Relaxed structures from a DFT study of interstitial Mg at the threading mixed (a+c) dislocation in AlN (P63mc)

They can include metastable forms and reference structures, such as a clean host or a free molecule. Learned potentials proposed many of the starting structures, and made any amorphous part.

The defect in the dipole's cell (Al336MgN336, charge -2), relaxed in r2SCAN:
673
Lattice="18.421 -18.8895 1.8583 18.7425 18.8895 -2.6399 0 0 9.9566" pbc="T T T"
N 21.327 8.986 -1.509
N 22.921 11.655 -1.514
Al 27.491 7.227 -1.401
N 16.749 11.743 -1.401
N 19.867 11.698 -1.376
Al 25.948 9.849 -1.253
Al 13.525 9.924 -1.158
N 21.637 14.376 -1.225
Al 26.066 4.571 -1.064
Al 24.438 7.205 -1.079
N 18.621 14.423 -1.147
N 15.634 14.501 -1.129
Al 15.117 7.206 -0.996
Al 22.887 9.871 -0.979
Al 24.483 12.519 -0.989
Al 23.023 4.528 -0.864
Al 18.26 7.221 -0.876
Al 21.368 7.207 -0.906
Al 16.668 9.929 -0.905
Al 19.799 9.899 -0.86
N 20.453 17.111 -0.903
Al 16.825 4.523 -0.805
Al 19.945 4.527 -0.783
Al 21.435 12.573 -0.777
Al 15.186 12.702 -0.825
N 17.388 17.182 -0.842
Al 31.369 1.23 -0.659
Al 24.799 1.869 -0.734
Al 18.336 12.612 -0.725
Al 34.525 1.035 -0.567
Al 18.654 1.83 -0.603
Al 21.732 1.83 -0.645
Al 20.168 15.295 -0.495
Al 17.144 15.351 -0.438
N 31.883 4.687 -0.265
Al 18.963 18.027 -0.189
Al 9.446 0.461 -0.064
Al 33.41 3.705 -0.059
N 7.094 4.41 -0.012
Al 6.569 0.785 0.077
Al 3.518 0.875 0.102
Al 13.173 -3.679 0.24
N 28.991 4.628 0.34
N 8.821 7.073 0.281
Al 5.433 3.54 0.403
N 10.379 9.843 0.397
N 10.375 4.264 0.478
N 27.445 7.243 0.479
Al 8.621 3.438 0.607
N 11.963 7.099 0.645
N 25.908 9.878 0.631
Al 11.77 -6.379 0.722
N 8.741 -4.672 0.657
Al 7.184 6.202 0.692
N 7.19 -7.282 0.814
Al 30.519 -6.191 0.765
Al 30.564 3.844 0.759
N 26.052 4.555 0.818
N 24.418 7.21 0.808
N 13.566 9.858 0.761
Al 29.023 6.382 0.903
N 15.14 7.17 0.917
N 22.864 9.889 0.914
N 24.433 12.561 0.899
Al 10.26 -9.03 0.991
Al 10.29 -3.874 1.024
N 13.669 4.41 0.958
N 23.029 4.518 1.028
Al 10.358 6.124 1.034
N 18.272 7.212 1.029
N 21.366 7.206 0.989
N 16.682 9.923 1.007
N 19.795 9.908 1.04
N 31.14 -4.448 1.063
N 32.748 -1.532 1.084
N 27.911 1.94 1.062
N 16.846 4.495 1.103
N 19.959 4.514 1.117
Al 27.479 8.995 1.055
N 21.402 12.602 1.121
N 15.193 12.673 1.087
Al 8.758 -6.42 1.225
N 5.865 -4.581 1.201
N 31.392 1.391 1.238
N 24.819 1.843 1.165
Al 11.935 8.965 1.177
N 18.323 12.63 1.182
N 29.558 -0.587 1.266
N 34.523 1.068 1.336
N 12.49 1.619 1.325
N 15.585 1.77 1.302
N 18.671 1.81 1.298
N 21.748 1.815 1.254
Al 25.987 6.337 1.306
Al 32.584 -3.4 1.422
N 23.525 -0.883 1.426
N 26.567 -0.793 1.368
Al 27.628 3.729 1.371
Al 13.555 6.261 1.414
Al 24.418 8.98 1.386
Al 13.609 11.664 1.404
N 20.099 15.336 1.401
N 7.816 -1.971 1.519
N 17.401 -0.908 1.545
N 20.466 -0.894 1.482
Al 12.146 3.45 1.534
Al 22.928 6.31 1.54
Al 15.102 8.994 1.482
N 17.043 15.385 1.459
N 25.296 -3.588 1.633
N 28.294 -3.425 1.586
N 4.768 -1.833 1.646
N 11.313 -1.331 1.635
N 14.33 -0.987 1.629
Al 24.602 3.641 1.609
Al 16.718 6.313 1.602
Al 19.838 6.318 1.636
Al 18.233 9.018 1.61
Al 21.342 8.992 1.575
Al 22.931 11.65 1.575
N 22.327 -14.388 1.725
N 19.188 -3.605 1.716
N 22.245 -3.609 1.655
Al 34.336 -0.762 1.747
Al 15.309 3.591 1.709
Al 21.534 3.619 1.726
Al 16.72 11.735 1.669
Al 19.853 11.69 1.702
N 18.914 18.07 1.707
N 19.215 -14.331 1.753
N 20.9 -6.317 1.833
N 24.011 -6.331 1.831
Al 7.417 -3.752 1.758
Al 31.316 -0.569 1.793
N 9.416 0.491 1.799
Al 26.423 1.006 1.798
Al 29.526 1.276 1.842
Al 18.438 3.621 1.761
N 33.388 3.784 1.812
N 16.155 -14.268 1.917
N 20.924 -11.688 1.872
N 24.067 -11.745 1.918
N 19.412 -8.994 1.946
N 22.524 -9.028 1.902
N 17.819 -6.305 1.944
N 16.145 -3.627 1.85
Al 20.249 0.916 1.935
Al 23.332 0.926 1.872
Al 18.537 14.401 1.935
Al 21.6 14.358 1.862
Al 15.402 14.491 1.939
Al 18.866 -17.961 2.007
N 17.83 -11.645 1.984
N 25.665 -9.051 2.007
N 27.168 -6.311 1.958
Al 4.449 -3.642 2.028
Al 28.192 -1.663 1.98
N 6.576 0.822 1.967
Al 14.113 0.843 2.003
N 3.536 0.904 2.001
Al 17.172 0.907 1.972
N 16.334 -8.978 2.134
N 13.143 -3.755 2.105
Al 22.043 -1.794 2.112
Al 25.122 -1.765 2.057
Al 33.022 2 2.066
Al 20.737 -15.291 2.242
N 14.768 -6.34 2.185
Al 18.976 -1.795 2.173
Al 11.174 0.529 2.18
Al 17.34 17.145 2.233
Al 20.411 17.085 2.173
Al 17.672 -15.244 2.335
N 14.769 -11.604 2.266
Al 20.752 -4.506 2.327
Al 23.826 -4.503 2.297
Al 26.946 -4.429 2.288
Al 15.921 -1.818 2.27
Al 9.49 -1.473 2.345
Al 6.37 -1.012 2.308
N 5.455 3.572 2.31
Al 22.466 -12.617 2.426
Al 22.472 -7.217 2.443
Al 17.706 -4.504 2.432
Al 12.888 -1.967 2.399
Al 3.286 -0.916 2.387
Al 19.369 -12.578 2.465
Al 20.967 -9.904 2.498
Al 24.084 -9.935 2.525
N 13.265 -8.976 2.46
Al 19.381 -7.202 2.502
Al 25.605 -7.205 2.509
N 8.638 3.442 2.499
N 30.431 3.739 2.529
Al 17.89 -9.881 2.621
N 30.429 -6.461 2.624
N 11.717 -6.346 2.6
N 7.205 6.212 2.601
Al 16.314 -12.538 2.663
N 11.727 -11.602 2.685
Al 27.222 -9.973 2.708
Al 16.332 -7.204 2.689
Al 14.705 -4.552 2.651
Al 8.2 1.603 2.663
Al 5.125 1.747 2.683
Al 2.046 1.808 2.704
Al 28.732 -7.216 2.809
N 10.157 -3.661 2.793
Al 31.967 4.615 2.845
N 28.959 6.359 2.783
Al 14.837 -9.858 2.892
N 10.209 -9 2.872
Al 30.714 -4.506 2.929
N 27.43 8.975 2.938
Al 13.295 -7.215 3.02
N 10.41 6.118 2.957
Al 13.298 -12.486 3.066
N 8.701 -6.363 3.103
Al 11.709 -4.561 3.119
Al 7.094 4.375 3.054
N 11.961 8.952 3.101
N 27.528 3.669 3.238
N 25.931 6.311 3.192
Al 11.789 -9.864 3.282
N 32.378 -3.389 3.298
N 13.583 6.245 3.325
Al 8.787 7.072 3.349
N 24.381 8.966 3.274
N 13.59 11.744 3.288
N 12.135 3.452 3.429
N 22.888 6.289 3.434
N 15.111 9.01 3.394
Al 10.27 -7.257 3.468
N 24.539 3.606 3.499
Al 29.101 4.604 3.462
N 16.714 6.303 3.507
N 19.815 6.303 3.535
N 18.232 9.021 3.513
N 21.324 8.988 3.47
Al 10.322 9.852 3.5
N 22.917 11.656 3.464
N 7.311 -3.663 3.623
N 34.281 -0.748 3.628
N 15.29 3.569 3.616
N 21.487 3.592 3.625
Al 10.411 4.301 3.563
Al 27.492 7.224 3.578
N 19.859 11.703 3.602
N 16.733 11.763 3.581
N 31.317 -0.578 3.668
N 26.38 0.97 3.697
N 29.498 1.256 3.73
N 18.405 3.597 3.664
Al 11.943 7.131 3.705
Al 25.947 9.848 3.725
Al 8.858 -4.63 3.778
N 20.203 0.884 3.835
N 23.281 0.894 3.773
Al 13.506 9.936 3.847
N 18.566 14.428 3.83
N 21.618 14.378 3.753
N 18.881 -17.931 3.908
Al 7.235 -7.266 3.913
N 4.374 -3.592 3.917
N 28.172 -1.676 3.889
N 14.086 0.806 3.898
N 17.136 0.873 3.87
N 33.014 2.034 3.945
Al 26.068 4.57 3.915
Al 24.439 7.205 3.9
N 15.434 14.559 3.85
N 21.995 -1.825 4.012
N 25.075 -1.793 3.961
Al 13.646 4.464 4.021
Al 15.113 7.207 3.987
Al 22.886 9.871 4
Al 24.481 12.519 3.99
N 20.753 -15.265 4.144
N 18.929 -1.829 4.071
N 11.155 0.557 4.054
Al 23.026 4.525 4.114
Al 18.259 7.225 4.103
Al 21.368 7.207 4.072
Al 16.661 9.938 4.072
Al 19.797 9.902 4.118
N 20.442 17.112 4.072
N 17.372 17.191 4.132
N 17.675 -15.214 4.228
N 20.707 -4.534 4.224
N 23.778 -4.535 4.199
N 26.842 -4.506 4.191
N 15.877 -1.859 4.165
Al 32.675 -1.687 4.153
N 9.433 -1.371 4.244
N 6.313 -0.956 4.209
Al 24.809 1.857 4.243
Al 27.876 2.001 4.151
Al 16.825 4.524 4.175
Al 19.946 4.528 4.195
Al 21.431 12.574 4.203
Al 15.165 12.712 4.161
N 22.473 -12.599 4.328
N 22.441 -7.233 4.345
Al 5.87 -4.601 4.301
N 17.655 -4.536 4.324
N 12.868 -2.024 4.276
N 3.232 -0.868 4.285
Al 31.371 1.214 4.3
Al 21.736 1.829 4.332
Al 18.329 12.615 4.263
N 19.365 -12.56 4.36
N 20.953 -9.902 4.396
N 24.081 -9.941 4.431
N 19.344 -7.215 4.397
N 25.572 -7.241 4.421
Al 26.584 -0.798 4.439
Al 29.553 -0.567 4.368
Al 34.491 0.989 4.399
Al 12.494 1.691 4.396
Al 15.572 1.805 4.378
Al 18.655 1.83 4.376
N 16.297 -12.513 4.549
N 17.864 -9.876 4.512
N 14.637 -4.59 4.534
Al 23.526 -0.87 4.505
Al 20.142 15.297 4.478
Al 17.067 15.36 4.516
Al 17.386 -17.023 4.633
N 27.228 -10.005 4.627
N 16.283 -7.219 4.577
N 29.892 -4.551 4.63
Al 28.34 -3.484 4.622
Al 7.758 -2.043 4.62
Al 17.39 -0.884 4.624
Al 20.457 -0.879 4.561
N 8.151 1.669 4.554
N 5.086 1.795 4.582
N 2.005 1.851 4.602
N 28.666 -7.288 4.695
Al 22.239 -3.593 4.735
Al 25.307 -3.569 4.712
Al 4.73 -1.863 4.725
Al 11.285 -1.207 4.732
Al 14.32 -0.943 4.706
N 31.88 4.668 4.711
Al 19.247 -14.368 4.837
Al 22.345 -14.416 4.801
N 14.796 -9.862 4.777
Al 19.182 -3.589 4.798
Al 18.956 18.027 4.791
N 13.257 -12.492 4.941
N 13.234 -7.243 4.903
Al 20.896 -6.304 4.912
Al 23.992 -6.31 4.905
Al 16.148 -3.602 4.937
Al 9.445 0.462 4.915
Al 33.411 3.689 4.916
Al 16.209 -14.313 5.008
Al 24.062 -11.751 4.988
Al 20.938 -11.7 4.951
Al 19.425 -8.992 5.029
Al 22.521 -9.021 4.977
Al 17.827 -6.294 5.029
Al 27.107 -6.264 5.021
N 11.621 -4.641 4.984
N 7.096 4.415 4.969
Al 17.864 -11.662 5.071
Al 25.645 -9.038 5.071
Al 6.566 0.786 5.056
Al 3.513 0.875 5.081
N 11.741 -9.883 5.163
Al 16.362 -8.979 5.224
Al 30.252 -6.339 5.241
Al 13.172 -3.68 5.218
N 10.21 -7.287 5.347
Al 14.79 -6.323 5.28
N 29.012 4.608 5.323
N 8.825 7.092 5.268
Al 14.825 -11.63 5.362
Al 5.434 3.543 5.383
N 10.38 9.904 5.415
N 10.377 4.271 5.459
N 27.45 7.236 5.457
Al 13.309 -8.992 5.556
N 8.738 -4.672 5.636
Al 8.623 3.442 5.587
N 11.963 7.12 5.622
N 25.91 9.874 5.61
Al 11.769 -6.38 5.701
Al 7.188 6.212 5.674
Al 11.788 -11.635 5.785
N 7.188 -7.282 5.793
Al 30.581 3.789 5.752
N 26.053 4.556 5.796
N 24.419 7.209 5.786
N 13.521 9.96 5.754
N 13.668 4.419 5.937
Al 29.03 6.368 5.877
N 15.125 7.199 5.896
N 22.864 9.887 5.892
N 24.436 12.558 5.877
Al 10.26 -9.031 5.97
Al 10.287 -3.876 6.002
N 32.741 -1.499 6.049
N 27.91 1.942 6.041
N 23.028 4.518 6.005
Al 10.361 6.136 6.012
N 18.268 7.218 6.006
N 21.365 7.206 5.967
Al 27.482 8.99 6.032
N 16.675 9.937 5.977
N 19.793 9.908 6.017
N 24.817 1.845 6.138
N 16.842 4.504 6.081
N 19.958 4.517 6.095
N 21.404 12.599 6.1
N 15.185 12.723 6.071
Al 8.757 -6.421 6.204
N 5.858 -4.58 6.18
N 31.366 1.451 6.191
N 21.747 1.817 6.231
Al 11.93 8.993 6.16
N 18.323 12.63 6.167
N 26.561 -0.791 6.324
N 29.55 -0.561 6.252
N 34.511 1.087 6.301
N 12.491 1.622 6.303
N 15.585 1.774 6.28
N 18.67 1.813 6.276
Al 27.63 3.73 6.348
Al 25.989 6.337 6.284
Al 13.479 11.851 6.319
N 23.525 -0.88 6.402
Al 13.551 6.273 6.394
Al 24.419 8.979 6.364
N 20.133 15.339 6.372
N 17.141 15.405 6.405
N 17.345 -16.986 6.528
N 28.276 -3.39 6.5
N 7.814 -1.97 6.497
N 17.401 -0.907 6.523
N 20.466 -0.893 6.46
Al 12.147 3.454 6.512
Al 22.927 6.31 6.518
Al 15.077 9.043 6.451
Al 30.013 -4.158 6.58
N 22.249 -3.606 6.634
N 25.312 -3.575 6.614
Al 32.421 -3.289 6.625
N 4.763 -1.832 6.623
N 11.313 -1.329 6.614
N 14.33 -0.986 6.607
Al 24.602 3.642 6.585
Al 16.71 6.327 6.578
Al 19.835 6.321 6.613
Al 18.225 9.024 6.587
Al 21.341 8.992 6.553
Al 22.933 11.647 6.554
Al 16.702 11.739 6.648
N 22.326 -14.387 6.704
N 19.211 -14.337 6.732
Al 7.413 -3.751 6.736
N 19.189 -3.605 6.695
Al 34.332 -0.741 6.711
Al 15.307 3.596 6.688
Al 18.435 3.625 6.739
Al 21.533 3.621 6.704
Al 19.853 11.686 6.682
N 18.942 18.078 6.686
N 20.901 -6.317 6.812
N 24.012 -6.325 6.813
N 16.145 -3.627 6.829
Al 31.308 -0.566 6.768
N 9.416 0.493 6.777
Al 23.33 0.929 6.849
Al 26.416 1.01 6.769
Al 29.524 1.295 6.836
N 33.385 3.792 6.792
Al 21.619 14.357 6.839
N 16.152 -14.274 6.893
N 20.923 -11.689 6.851
N 24.069 -11.741 6.897
N 19.412 -8.994 6.925
N 22.525 -9.026 6.881
N 17.819 -6.306 6.923
N 27.151 -6.262 6.932
N 6.575 0.823 6.945
Al 17.172 0.909 6.949
Al 20.248 0.917 6.913
Al 18.588 14.404 6.908
Al 15.565 14.517 6.941
Al 18.855 -17.968 6.986
N 17.828 -11.648 6.963
N 25.669 -9.038 6.982
Al 4.439 -3.641 7.005
Al 25.116 -1.751 7.039
Al 28.167 -1.608 6.962
Al 14.113 0.845 6.981
N 3.533 0.905 6.979
N 16.334 -8.98 7.112
N 13.145 -3.755 7.083
Al 22.042 -1.791 7.09
Al 33.014 2.011 7.05
Al 20.735 -15.293 7.221
N 14.768 -11.61 7.246
N 14.768 -6.341 7.163
N 30.327 -6.157 7.185
Al 15.921 -1.818 7.248
Al 18.976 -1.794 7.151
Al 11.174 0.531 7.159
Al 20.429 17.085 7.151
Al 17.375 17.154 7.205
Al 17.664 -15.256 7.309
Al 20.755 -4.505 7.306
Al 23.833 -4.496 7.276
Al 26.935 -4.409 7.299
Al 9.489 -1.472 7.323
Al 6.368 -1.012 7.286
N 5.457 3.576 7.289
Al 19.368 -12.581 7.443
Al 22.467 -12.615 7.404
N 13.265 -8.978 7.439
Al 22.474 -7.214 7.423
Al 17.708 -4.504 7.411
Al 12.888 -1.967 7.377
Al 3.281 -0.917 7.364
Al 20.968 -9.904 7.476
Al 24.089 -9.928 7.503
Al 19.382 -7.202 7.481
Al 25.616 -7.192 7.493
N 8.639 3.446 7.478
N 30.43 3.747 7.528
Al 16.313 -12.544 7.641
Al 17.89 -9.883 7.599
N 11.718 -6.347 7.578
Al 14.706 -4.553 7.63
Al 8.2 1.605 7.642
N 7.214 6.225 7.581
N 11.729 -11.607 7.663
Al 27.228 -9.941 7.702
Al 16.332 -7.205 7.668
Al 28.796 -7.07 7.748
Al 5.124 1.749 7.661
Al 2.044 1.809 7.681
N 10.16 -3.661 7.77
Al 31.964 4.626 7.824
N 28.958 6.364 7.758
Al 14.836 -9.862 7.87
N 10.211 -9.003 7.85
N 10.414 6.127 7.934
N 27.43 8.976 7.915
Al 13.296 -12.502 8.041
Al 13.295 -7.217 7.998
Al 7.097 4.382 8.031
N 8.702 -6.365 8.081
Al 11.711 -4.562 8.096
N 11.979 8.956 8.074
N 27.525 3.671 8.214
N 25.931 6.312 8.171
Al 11.791 -9.869 8.26
N 13.584 6.247 8.304
Al 8.8 7.095 8.324
N 24.382 8.966 8.252
N 13.608 11.745 8.261
Al 10.271 -7.259 8.446
N 12.134 3.455 8.405
Al 29.091 4.613 8.436
N 22.887 6.29 8.412
N 15.125 9.005 8.357
Al 10.381 9.932 8.446
N 32.693 -3.198 8.461
N 24.534 3.612 8.476
Al 10.41 4.305 8.539
N 16.717 6.301 8.482
N 19.816 6.302 8.513
N 18.237 9.015 8.491
N 7.316 -3.664 8.6
N 34.365 -0.663 8.601
N 31.349 -0.546 8.642
N 15.289 3.569 8.594
N 18.404 3.597 8.642
N 21.485 3.593 8.603
N 26.36 0.995 8.668
N 29.505 1.267 8.723
Al 11.944 7.136 8.684
Al 8.862 -4.631 8.754
N 28.095 -1.575 8.841
N 17.135 0.873 8.848
N 20.201 0.885 8.813
N 23.275 0.898 8.751
N 18.875 -17.929 8.887
Al 7.238 -7.269 8.89
N 4.387 -3.593 8.893
N 25.062 -1.781 8.942
N 14.086 0.807 8.876
N 33.019 2.05 8.936
N 18.928 -1.829 9.049
N 21.991 -1.824 8.989
N 11.155 0.557 9.032
Al 13.645 4.464 8.998
N 20.753 -15.264 9.122
Mg 30.899 -3.821 9.104
N 15.877 -1.859 9.143
Al 27.871 2.001 9.129
N 17.674 -15.21 9.202
N 20.712 -4.533 9.202
N 23.792 -4.529 9.175
N 26.883 -4.464 9.19
Al 32.803 -1.524 9.159
N 9.435 -1.371 9.221
N 6.318 -0.956 9.187
N 19.367 -12.559 9.338
N 22.477 -12.595 9.306
N 22.457 -7.229 9.325
Al 5.878 -4.603 9.278
N 17.657 -4.535 9.302
N 12.869 -2.023 9.254
N 3.243 -0.867 9.262
Al 29.553 -0.581 9.338
N 20.958 -9.899 9.375
N 24.094 -9.93 9.41
N 19.35 -7.214 9.375
N 25.624 -7.219 9.405
Al 26.55 -0.757 9.434
Al 12.494 1.693 9.374
Al 15.572 1.805 9.356
N 16.299 -12.511 9.527
N 17.866 -9.875 9.49
N 14.639 -4.59 9.512
Al 20.454 -0.878 9.54
Al 23.516 -0.867 9.487
N 8.152 1.668 9.531
Al 17.381 -17.018 9.607
N 27.259 -9.957 9.613
N 16.285 -7.218 9.555
Al 7.762 -2.045 9.598
Al 17.39 -0.884 9.602
N 5.09 1.795 9.559
N 2.013 1.855 9.58
N 28.878 -7.097 9.702
Al 22.246 -3.593 9.713
Al 25.32 -3.557 9.698
Al 28.388 -3.378 9.659
Al 4.738 -1.864 9.702
Al 11.286 -1.207 9.71
Al 14.32 -0.943 9.684
Al 19.247 -14.367 9.814
Al 22.345 -14.413 9.779
N 14.798 -9.859 9.755
Al 19.185 -3.589 9.776
N 13.256 -12.486 9.918
Al 20.94 -11.698 9.929
N 13.235 -7.242 9.881
Al 20.904 -6.303 9.889
Al 24.017 -6.303 9.882
Al 16.149 -3.602 9.915
Al 16.209 -14.31 9.987
Al 17.865 -11.66 10.049
Al 24.066 -11.744 9.966
Al 19.428 -8.991 10.006
Al 22.528 -9.017 9.955
Al 17.83 -6.293 10.007
Al 27.184 -6.224 10.007
N 11.622 -4.64 9.962
N 11.741 -9.881 10.141
Al 25.66 -9.021 10.055
Al 16.364 -8.978 10.201
Al 14.825 -11.627 10.338
N 10.212 -7.287 10.325
Al 14.791 -6.322 10.258
Al 13.31 -8.991 10.534
Al 11.786 -11.632 10.762
N 17.365 -16.962 11.506
